Calculated properties

| compound | space group | system | theory | remark | result |
|---|---|---|---|---|---|
| reaction N2H4* → 2 NH2* on Ru(10-15) precovered with 1.8 PhEt per nm² | - | 1.69 nm² cell, PhEt: ethylbenzene | r2SCAN+rVV10//rev-vdW-DF2 | the same calculation in rev-vdW-DF2 missed its lab check on clean surfaces' barriers | activation barrier from the adsorbed reactant 0.37 eV; reverse activation barrier from the separately adsorbed products 3.16 eV |
| α-aluminium oxide | R$\bar{3}$c, No. 167 | Mn$_{Al}$, 0 charge state, S = 2, near-C1 symmetry | HSE06 hybrid DFT | - | net spin on all the Al atoms 0.03 electrons; net spin on all the Mn atoms 3.73 electrons; net spin on all the O atoms 0.24 electrons |
| N on O's site near the interface of amorphous Al2O3 on amorphous InGaZn4O7 | - | 5.2 Å into the amorphous Al2O3 from interface 1, at a site bonded to 3 Al | TASK | one site in one model; shallow levels aren't counted | stable charge with the Fermi level at the VBM of amorphous InGaZn4O7 1 e; stable charge with the Fermi level at the CBM of amorphous InGaZn4O7 -1 e |
| conversion of H$_{2}$O* + O* to 2 OH* on the Al-terminated NiAl(100) slab | - | - | harmonic transition-state theory on rev-vdW-DF2 | this method missed its lab check on barriers; no saddle, as the path falls straight to the products | log10 of the forward rate constant in s⁻¹ (200 °C, per site at unit coverages) 12.4; log10 of the forward rate constant in s⁻¹ (300 °C, per site at unit coverages) 12.5; log10 of the forward rate constant in s⁻¹ (400 °C, per site at unit coverages) 12.6; log10 of the backward rate constant in s⁻¹ (300 °C, per site at unit coverages) 3.7 |
| amorphous mixed oxide of indium, gallium and zinc in the atomic proportions 1:2:1 | - | O atom (neighbours Ga at 1.81 Å (which has 4 O), Zn at 2.01 Å (4 O), Zn at 2.06 Å (5 O), In at 2.24 Å (7 O)), sample 5, generated by quenching, no defect introduced, smeared by 1 eV, energy axis anchored to the peak position measured for ZnO | r2SCAN with half a core hole | not checked against measurements; a learned potential made the glass | peak cross-section of the O K-edge absorption (1st of 4 peaks) 0.63 Mb; peak cross-section of the O K-edge absorption (2nd of 4 peaks) 1.01 Mb; peak cross-section of the O K-edge absorption (3rd of 4 peaks) 1.00 Mb; peak cross-section of the O K-edge absorption (4th of 4 peaks) 1.09 Mb |
| cubic gallium(III) arsenide | - | nearest-neighbor S$_{As}$–Sn$_{Ga}$ pair, charge 0, C3v symmetry, local vibrational mode: the only one, 2-fold degenerate | r2SCAN meta-GGA | the structure may be metastable in r2SCAN | harmonic wavenumber 319 cm-1; harmonic wavenumber (64-site cell, one k-point) 323 cm-1; harmonic wavenumber (³⁴S in place of ³²S at the defect's S) 312 cm-1 |
| carbon | Fd$\bar{3}$m, No. 227 | nearest-neighbor Mg$_{C}$–Sn$_{C}$ pair, -1 charge state, S = 1/2, symmetry close to C1 | HSE06 hybrid DFT | - | net spin on all the C atoms 0.98 electrons; net spin on all the Mg atoms 0.02 electrons; net spin on all the Sn atoms 0.01 electrons |
| amorphous mixed oxide of indium, gallium and zinc in the atomic proportions 5:1:6 | - | In atom (with a share of the trapped electrons; neighbours O at 2.10, 2.14 and 2.30 Å; nearest metal Zn at 2.93 Å; 1.77 Å from the defect) at an O vacancy (charge 0; the missing O was bonded to 1 In and 3 Zn; nearest metals In at 1.8 Å, Zn at 1.9 Å, Zn at 2.1 Å, Zn at 2.7 Å and Zn at 3.7 Å) | r2SCAN meta-GGA | such values missed their lab check, which had only other elements; a learned potential made the glass; the sign means little, as η is near 1 | quadrupole coupling C_Q of ¹¹⁵In -304 MHz; field-gradient asymmetry η 0.93 |
| gaseous Rh(acac)2 | - | name: bis(acetylacetonato)rhodium | G0W0@ωB97X-D3(BJ)//ωB97X-D3(BJ) | not checked against measurements | binding energy of occupied level 1 (counted from the highest, with levels of like energy grouped) 7.8 eV; binding energy of occupied level 2 (counted from the highest, with levels of like energy grouped) 8.2 eV; binding energy of occupied level 3 (counted from the highest, with levels of like energy grouped) 8.7 eV; binding energy of occupied level 4 (counted from the highest, with levels of like energy grouped) 8.7 eV; binding energy of occupied level 5 (counted from the highest, with levels of like energy grouped) 9.3 eV; binding energy of occupied level 6 (counted from the highest, with levels of like energy grouped) 9.4 eV |
| the reaction Ir(acac)(CO)2* → Ir(acac)(CO)* + CO* on Ir(111) precovered with 7.4 O per nm² | - | 1.61 nm² cell, acac: acetylacetonate | harmonic transition-state theory on rev-vdW-DF2 | this method missed its lab check on clean surfaces' barriers; may be too fast, as any rise to the separated fragments isn't counted | log10 of the forward rate constant in s⁻¹ (200 °C) 6.9; log10 of the forward rate constant in s⁻¹ (300 °C) 7.9; log10 of the forward rate constant in s⁻¹ (400 °C) 8.6; log10 of the reaction probability per collision from the gas (300 °C, if the layer doesn't block it) 0.0 |
| gas-phase protolysis Ru(C2H5)Cp(CO)2 + PH3 → Ru(PH2)Cp(CO)2 + C2H6 | - | - | PW6B95-D3(BJ)//ωB97X-D3(BJ) | the same calculation in ωB97M-V missed its lab check on activation energies; part of the path wasn't followed, so the barrier may be higher | activation enthalpy at 298 K (from separated reactants, singlet path) 187.8 kJ/mol |
| rhombohedral BaTiO3 | R3m | W on Ti's site | DD-RSH-CAM | - | zero phonon line (hole capture at charge +1) 3.75 eV; relaxation energy (hole capture at charge +1) 1.27 eV; mean phonon energy (hole capture at charge +1) 81 meV; lower bound on the Huang Rhys factor (hole capture at charge +1) 15.5; classical barrier to nonradiative capture (hole capture at charge +1) 1.22 eV; emission peak if radiative (hole capture at charge +1) 2.49 eV |
| free-standing (111) slab of polar orthorhombic (Pca21) ZrO$_{2}$ with 6 cation layers | - | polar axis c, with 1 × (OH⁻ added on the positive face and H⁺ added on the negative face), doped with 2 N for O and 1 O vacancy per 46 Å² cell, dopants in the middle layers | r2SCAN+rVV10 | not checked against measurements; the doped film is only metastable | mean number of cations bound to N 4; mean bond length of N 2.150 Å; mean Bader charge of N -1.70 e; shortest distance from O vacancy to N 4.16 Å; shortest distance from N to N 4.39 Å; mean change in the bond vectors far from the dopants 0.06 Å |
| hexagonal lanthanum(III) oxide | - | O$_{i}$, total spin moment of 1 μB in the -1 charge state and 0 μB in the -2 charge state | HISS | one charge is never the lowest (negative U); the host also self-traps holes; such values missed their lab check | vertical emission energy if radiative (hole capture at charge -2) 0.82 eV; vertical photoionization energy (hole release from charge -1) 3.61 eV |
| otherwise clean GaP(110) surface | - | reaction PH3(g) + CH3* → PH2* + CH4(g) (exchange with a surface group; the molecule's H atom bonds to the surface group's C atom, and the rest of the molecule stays on the surface) at a surface Ga atom, H* on a neighboring P, 1.25 nm² periodic cell | r2SCAN+rVV10 | not checked against measurements | adsorption energy before reaction (negative if bound) -0.95 eV; reaction energy (from the separated reactants to the separated products) -0.70 eV; reaction energy (from the separated reactants to the adsorbed products, before desorption) -0.94 eV; desorption energy of the gaseous product 0.25 eV |
| normal Si-O bond near the interface of a-La$_{2}$O$_{3}$ on a-SiO$_{2}$ | - | 2.7 Å into the amorphous SiO2 from interface 1, total charge 0, reaction: Si-O + HCl → Si-Cl + H-O | HSE06 + transition-state theory with a kT/h prefactor | one path at one site in one model; may include a change elsewhere in the stack; not checked against measurements | log10 of the zero-point-corrected forward rate per second (at 125 °C) -24.9; log10 of the zero-point-corrected forward rate per second (at 400 °C) -9.2; log10 of the zero-point-corrected reverse rate per second (at 125 °C) -31.3; log10 of the zero-point-corrected reverse rate per second (at 400 °C) -13.0 |
| the reaction SiCH3* → CH3* + Si* on Sc/Si-terminated ScSi(010) (axes c < a < b) | - | - | r2SCAN+rVV10//rev-vdW-DF2 | not checked against measurements | reaction energy (each species adsorbed separately) -0.42 eV |
| rock salt GaN with Sr on 4.17% of the cation sites and Hf on 4.17% of the cation sites | - | stress-free, one quasi-random Ga44Sr2Hf2N48 cell | HSE06 on r2SCAN+rVV10 geometries | the same calculation in r2SCAN+rVV10 missed its lab check | energy relative to the wurtzite phase 826.9 meV per formula unit |
| amorphous indium gallium oxide with an atomic In:Ga ratio of 1:2 | - | Ga atom (bonded to 5 O; 3.35 Å from the defect) at an O vacancy (charge +2; the missing O was bonded to 2 In and 1 Ga; nearest metals In at 2.2 Å, In at 2.3 Å, Ga at 2.8 Å, Ga at 3.3 Å and Ga at 3.5 Å) | r2SCAN meta-GGA | such values missed their lab check; a learned potential made the glass; includes a lasting rearrangement of the glass | quadrupole coupling C_Q of ⁷¹Ga 23.5 MHz; field-gradient asymmetry η 0.58 |
| reaction MoCp2Cl2* + H* → MoCp2Cl* + HCl* on Mo(110) precovered with 11.4 H per nm² | - | supercell area of 1.75 nm² | optB88-vdW//rev-vdW-DF2 | the same calculation in rev-vdW-DF2 missed its lab check on clean surfaces' barriers; an adsorbed state may be short-lived; a lower path, on which other bonds change too, may exist; only an estimate, as no saddle converged | activation barrier from the separately adsorbed reactants 3.18 eV |
| N transport along the coincidence interface of Mo(110) with β-Si$_{3}$N$_{4}$(0001) | - | 15:2 supercell match, relative rotation 19.5°, with the strain (3.6% and 1.5%) applied to Si$_{3}$N$_{4}$ | DFT (PBEsol) | the same calculation in r2SCAN missed its lab check; an idealized interface | segregation energy from its most stable site in bulk Mo (negative if bound) -1.94 eV |
| Si$_{3}$H$_{8}$(ads) → SiH$_{3}$SiH$_{2}$SiH$_{2}$(ads) + H(ads) on Me-amd-precovered (1.9 nm⁻²) Ni/Si-terminated NiSi(111) | - | 1.54 nm² cell, Me-amd: N,N'-dimethylacetamidinate | rev-vdW-DF2 | this method missed its lab check on clean surfaces' barriers; the layer rearranges into a higher form than its reference, and a lower one may exist; the search may have missed a lower arrangement of the layer; the saddle is mainly another motion than the bond's breaking; a reactant or product has no intact minimum | energy of the transition state relative to the gas-phase reactant -0.18 eV |
| bare monoclinic-phase HfO$_{2}$ ($\bar{1}$11) substrate | - | C atom (bonded to H, N and 2 C; one of 2 alike) of intact adsorbed SiH3(NiPr2), adsorbed at an areal density of 0.76/nm² | r2SCAN+rVV10 | at best metastable, as a reacted form is lower | bond length C-H 1.09 Å; bond length C-N 1.50 Å; shortest bond length C-C 1.53 Å; longest bond length C-C 1.54 Å; height above the adsorbate-free surface's top heavy atom 2.2 Å |
| Mg on Ga's site with added H near the interface of SiO2 on the polar faces of GaN | - | 3.5 Å into the GaN from interface 1, the Ga face, (0001), of GaN against SiO2 | HSE06 hybrid DFT | one site in one model; not checked against measurements | binding energy (positive if bound) relative to interstitial H 4.8 Å into the GaN (Fermi level at the VBM of GaN) 1.07 eV; binding energy (positive if bound) relative to interstitial H 4.8 Å into the GaN (Fermi level at mid-gap of GaN) 1.07 eV; binding energy (positive if bound) relative to interstitial H 4.8 Å into the GaN (Fermi level at the CBM of GaN) 0.32 eV |
| zinc-blende carborundum | - | nearest-neighbor B$_{C}$–B$_{Si}$ pair, 3C polytype, charge -1, spin 1/2, about C3v symmetry, nucleus: C with 4 Si at 1.88 to 1.92 Å, 3.15 Å from the atom with the most spin, mean of 3 alike | r2SCAN on HSE06 geometries | - | net spin on the atom (in its Voronoi cell) 0.030 electrons |
| amorphous InGaZnO$_{4}$ with a low mass density of 4.75 g cm⁻³ | - | O atom (neighbours Ga at 1.85 Å (which has 4 O), In at 2.10 Å (6 O), In at 2.18 Å (3 O); 3.72 Å from the defect) at an O vacancy holding one H (charge 0; as H on metal; the missing O was bonded to 1 In, 1 Ga and 1 Zn; nearest metals In at 2.1 Å, Zn at 2.1 Å, Ga at 3.0 Å, Ga at 3.5 Å and Zn at 3.7 Å) | HSE06 on r2SCAN geometries | a learned potential made the glass; this form is never the stable one in HSE06 | net s spin on the atom (in its PAW sphere) 0.008 electrons; net p spin on the atom (in its PAW sphere) 0.051 electrons |
| V_Si near the interface of coherently strained Si on Si$_{0.75}$Ge$_{0.25}$(001) | - | 7.4 Å into the Si from interface 1, Si coordination 4 | HSE06 hybrid DFT | one site in one model | net spin moment (charge state -1) 1 μB; shortest distance across the vacancy, Si-Si (charge state -1) 2.80 Å; largest Hirshfeld spin of one atom, on Si (charge state -1) 0.26 μB |
| SiO$_{2}$ on polar 4H-SiC surfaces | - | Si atom (bonded to 3 C at 2.13 to 2.18 Å and 3 Si at 2.49 to 2.56 Å; 1.2 Å from the defect's centre; 3.4 Å into the 4H-SiC from the interface at the Si face (0001) of 4H-SiC) at a C vacancy (charge -2; 3.8 Å into the 4H-SiC from the interface at the Si face (0001) of 4H-SiC) in a stack | HSE06 ΔSCF | atoms' shifts narrowly missed their lab check; one small model of the interface; the frozen core made Si's shifts 12% too large in test molecules | core-level Si 2p binding-energy shift (relative to the mean line inside the 4H-SiC without the defect) -1.25 eV |
| tungsten silicide | I4/mmm, No. 139 | unsupported (110) film with a thickness of 1.14 nm, made, 5 atomic layers thick, top surface covered by an ordered oxygen overlayer at 5.6 atoms nm⁻², T = 300 K, current ∥ [1$\bar{1}$$\bar{1}$] | PBEsol on rescaled r2SCAN geometries | not checked against measurements | ballistic conductance per width 5.91 G₀/nm; ballistic conductance per cross-sectional area 0.403 ×10¹⁵ S/m²; ratio to the bulk's ballistic conductance per area 2.40; ratio to the bulk's conductivity (at the same constant relaxation time) 0.997; ratio to the clean film's ballistic conductance (along the same crystal direction) 0.897 |
| Ru on the Al sublattice at the Σ3 (112)[1$\bar{1}$0] symmetric tilt GB of Cu3Au-structured Al$_{3}$Sc | - | solute on the Al site 0.3 Å away from the interface plane, boundary area of 1.64 nm² per solute atom | r2SCAN meta-GGA | not checked against measurements | segregation energy from a substitutional site in bulk Al3Sc (negative if bound) 0.12 eV |
| clean Ge(100)-p(2×2) surface with asymmetric dimers | - | C atom (bonded to 2 C and F; one of 2 alike) of intact adsorbed hexafluorobutadiene, adsorbed at an areal density of 0.78/nm² | r2SCAN ΔSCF on r2SCAN+rVV10 geometries | its lab check passed, but had no case like this; less sure, as electrons probably drifted into a level that the hole pulls down | core-level C 1s binding energy (from the vacuum level of the adsorbate-free surface, calibrated to one measured line) 291.60 eV |
| reaction 2 Al(CH3)3(g) + 1/2 [NiCl2]2(g) → Ni(s) + 2 Al(CH3)2Cl(g) + 2 CH3(g) | - | - | rev-vdW-DF2 | this method missed its lab check, putting depositions too far uphill | electronic reaction energy 0.30 eV; reaction free energy with each gas at 1 bar (200 °C) -0.72 eV; reaction free energy with each gas at 1 bar (300 °C) -0.90 eV; reaction free energy with each gas at 1 bar (400 °C) -1.08 eV |